DFT results

Q: What does rev-vdW-DF2 give for the reaction NiCp(NO)* → Ni(NO)* + (Cp)* on Ni/Si-terminated NiSi(010) (axes b < a < c) (remark: this method puts whole depositions too far uphill)?
A: The reaction energy (each species adsorbed separately) is -0.49 eV.

Task: estimate the r²SCAN+rVV10//rev-vdW-DF2 result for the surface reaction Hf(NH<sub>2</sub>)Cl<sub>4</sub>(ads) → Hf(HCl)(NH)Cl<sub>3</sub>(ads) on HfN(100) with Hf/N termination (remark: this method puts whole depositions too far uphill).
Answer: reaction energy (each species adsorbed separately) 1.93 eV

Task: estimate the optB88-vdW//rev-vdW-DF2 result for the reaction Ir(CH2CHCHCH2)(Cp)* + H* → Ir(CH2CHCHCH2)* + CpH* on Ir(100) (remark: this method puts whole depositions too far uphill).
Answer: reaction energy (each species adsorbed separately) -3.74 eV

Q: What does RPBE//r²SCAN+rVV10 give for the etch step (*Si)2(*SiCl)GeCl + H(g) → (*Si)(*SiCl)GeHCl + *Si• (H• breaking the Ge-Si back bond, from the Ge side) on (2×1) Si<sub>0.5</sub>Ge<sub>0.5</sub>(100) with one chlorine atom chemisorbed on each atom of the surface dimers (one Ge whose initial neighbour distances are Cl 2.16, Si 2.40, Si 2.41, Si 2.46 Å, with the 2.41 Å bond the one that breaks, in a 1.22 nm² cell) (remark: not checked against measurements; one random arrangement of the alloy; the product isn't quite the equation's)?
A: The reaction energy (from the separated reactants to the product, at the best site found) is -0.78 eV.

Task: estimate the RPBE//rev-vdW-DF2 result for the elementary step CHNH(ad) → CH(ad) + NH(ad) on HfSi(210) terminated by Si atoms (axis order b < c < a) (remark: not checked against measurements).
Answer: reaction energy (each species adsorbed separately) -0.93 eV

Q: What does r²SCAN+rVV10//rev-vdW-DF2 give for the reaction SiH2I* → SiH2* + I* on Si-terminated Mo5Si3(110) (remark: not checked against measurements)?
A: The reaction energy (each species adsorbed separately) is -0.43 eV.

Q: What does r²SCAN on r²SCAN+rVV10 geometries give for the reaction In-O + CH3OH → In-OCH3 + H-O of one molecule with one In-O bond in In<sub>2</sub>O<sub>3</sub> glass (search over bonds of this kind, lowest result) (remark: the same calculation in r2SCAN+rVV10 missed its lab check on reaction energies; a learned potential made the glass; the search is unsure in glasses with a metal; the attacked bond doesn't fully break)?
A: The reaction energy (from the free gas and the empty glass, negative if favourable) is 0.93 eV.

Task: estimate the rev-vdW-DF2 on r²SCAN+rVV10 geometries result for the reaction In-O + H2S → In-SH + H-O of one molecule with one In-O bond in InGaZnO<sub>4</sub> glass (search over bonds of this kind, lowest result) (remark: the same calculation in r2SCAN+rVV10 missed its lab check on reaction energies; a learned potential made the glass; the search is unsure in glasses with a metal; the attacked bond doesn't fully break).
Answer: reaction energy (from the free gas and the empty glass, negative if favourable) -0.05 eV